DFT results

vdW-DF-cx run on ZrNbSe4 (space group P-3m1) finished: DOS within ~0.2 eV of EF = 0.475 states/eV per atom
RPBE run on SSeTi, 2D form finished: DOS within ~0.2 eV of EF = 0.194 states/eV per atom
LAK run on AsNbPTa (space group Imm2, #44), -3.6% (010) biaxial strain finished: DOS within ~0.2 eV of EF = 0.119 states/eV per atom, E_strain = 41.87 meV/atom, mean in-plane stress (negative in compression) = -11.35 GPa
rev-vdW-DF2 run on Hf3S3Te2Se (space group P31m), -1% uniaxial strain along [11-20] (remark: doubtful) finished: DOS within ~0.2 eV of EF = 0.108 states/eV per atom
DFT-PBE run on TiFeCoCu (space group P4mm) finished: DOS within ~0.2 eV of EF = 0.735 states/eV per atom, Fermi-surface average of vF = 2.076 10⁵ m/s, spin polarization near the Fermi level = -45.69 %, highest spin magnetic moment among all atomic sites = 1.946 μB
DFT (LDA) run on C15 Laves phase BaPd2 (space group Fd-3m), on the lattice of BaRh2 (remark: doubtful) finished: DOS within ~0.2 eV of EF = 0.193 states/eV per atom
DFT (LDA) run on AlAsGa2N4 (space group P-42m, #111) finished: DOS within ~0.2 eV of EF = 0.156 states/eV per atom
RPBE run on HfTe8W (space group P422, #89) finished: DOS within ~0.2 eV of EF = 0.338 states/eV per atom
DFT-PBE run on BaS2Zr (space group R-3m, #166), uniaxial ε_[1-100] = +2.25%, ε⊥ = 0 finished: DOS within ~0.2 eV of EF = 0.524 states/eV per atom, Fermi-surface average of vF = 3.663 10⁵ m/s, E_strain = 3.808 meV/atom, stress along the uniaxial loading direction (positive for tension) = 2.465 GPa
revPBE run on CoNiRu2 (space group R-3m, #166), -1.2% (11-20) biaxial strain finished: DOS within ~0.2 eV of EF = 1.256 states/eV per atom, Fermi-surface average of vF = 3.581 10⁵ m/s, spin polarization near the Fermi level = -4.30 %, highest spin magnetic moment among all atomic sites = 1.063 μB
RPBE run on NiAs2Se6 (space group P-31m) finished: DOS within ~0.2 eV of EF = 0.880 states/eV per atom
DFT-r2SCAN run on ScBP2 (space group P-3m1) finished: DOS within ~0.2 eV of EF = 0.238 states/eV per atom
DFT-PBEsol run on Pt5NiGe3Si (space group Amm2) finished: DOS within ~0.2 eV of EF = 0.407 states/eV per atom
DFT-PBE run on P2Ru2Y (space group I4/mmm, #139), uniaxial strain ∥ [001]: -2% finished: DOS within ~0.2 eV of EF = 0.375 states/eV per atom, E_strain = 4.230 meV/atom, stress along the uniaxial loading direction (positive for tension) = -4.484 GPa
DFT-PBEsol run on O4RuW (space group Cmmm, #65), ε_biax = +2.4% in the (001) plane, all other strains zero finished: DOS within ~0.2 eV of EF = 0.478 states/eV per atom
DFT-PBEsol run on NbSi2Ta (space group P4/mmm, #123) finished: DOS within ~0.2 eV of EF = 0.630 states/eV per atom, Fermi-surface average of vF = 5.503 10⁵ m/s, polycrystalline shear modulus in the Voigt-Reuss-Hill approximation = 65.81 GPa, E_Hill = 174.5 GPa, c11 = 254.5 GPa, c12 = 198.6 GPa
DFT-PBE run on rocksalt tantalum(IV) carbide, -3% (001) biaxial strain finished: DOS within ~0.2 eV of EF = 0.300 states/eV per atom, Fermi-surface average of vF = 9.949 10⁵ m/s, E_strain = 59.61 meV/atom, mean in-plane stress (negative in compression) = -30.25 GPa
DFT-r2SCAN run on metallic silver (space group Im-3m, #229) finished: DOS within ~0.2 eV of EF = 0.268 states/eV per atom, Fermi-surface average of vF = 14.70 10⁵ m/s
LAK run on Nb3RuCN2 (space group I4mm), at 6 GPa finished: DOS within ~0.2 eV of EF = 0.505 states/eV per atom
DFT-r2SCAN run on NZr2 (space group P4_2/mnm, #136) finished: DOS within ~0.2 eV of EF = 0.451 states/eV per atom
WC run on MoP (space group P-6m2) finished: DOS within ~0.2 eV of EF = 0.385 states/eV per atom, Fermi-surface average of vF = 6.280 10⁵ m/s
rSCAN run on Mo3W2 (space group R-3m, #166), under 2.5 GPa pressure finished: DOS within ~0.2 eV of EF = 0.725 states/eV per atom
DFT-PBE run on AgPt6Zn (space group P4/mmm, #123) finished: DOS within ~0.2 eV of EF = 0.771 states/eV per atom
PBE+D3(BJ) run on Li (space group P63/mmc) finished: DOS within ~0.2 eV of EF = 0.472 states/eV per atom, Fermi-surface average of vF = 7.596 10⁵ m/s
PBE+SOC run on WRh (space group P4/mmm) finished: DOS within ~0.2 eV of EF = 0.512 states/eV per atom, Fermi-surface average of vF = 7.001 10⁵ m/s
r²SCAN+rVV10 run on ReSe4V (space group P-6m2, #187), under 6 GPa pressure finished: DOS within ~0.2 eV of EF = 0.574 states/eV per atom, spin polarization near the Fermi level = -3.75 %, highest spin magnetic moment among all atomic sites = 0.704 μB
revPBE run on C2SnTi (space group R-3m, #166), -3.6% (0001) biaxial strain finished: DOS within ~0.2 eV of EF = 0.258 states/eV per atom, Fermi-surface average of vF = 5.027 10⁵ m/s, E_strain = 45.77 meV/atom, mean in-plane stress (negative in compression) = -17.51 GPa
DFT-r2SCAN run on HfN2Ru (space group P-6m2, #187) finished: DOS within ~0.2 eV of EF = 1.066 states/eV per atom, Fermi-surface average of vF = 2.097 10⁵ m/s
rVV10 run on CuGaInO4 (space group R3m, #160) finished: DOS within ~0.2 eV of EF = 0.291 states/eV per atom, spin polarization near the Fermi level = -86.15 %, highest spin magnetic moment among all atomic sites = 0.623 μB
PW91 run on Pt3PdGeSi3 (space group Pm), +4.5% biaxial strain in the (100) plane finished: DOS within ~0.2 eV of EF = 0.348 states/eV per atom
rev-vdW-DF2 run on MoSe2Te2V (space group P3m1, #156), ε_biax = +1.5% in the (0001) plane, all other strains zero finished: DOS within ~0.2 eV of EF = 0.293 states/eV per atom, spin polarization near the Fermi level = -43.92 %, highest spin magnetic moment among all atomic sites = 0.803 μB, E_strain = 5.181 meV/atom, mean in-plane stress (negative in compression) = 2.371 GPa
DFT-r2SCAN run on hafnium silicon telluride, 2D form, both in-plane lattice constants changed by +2% (remark: doubtful) finished: DOS within ~0.2 eV of EF = 0.268 states/eV per atom, E_strain = 11.07 meV/atom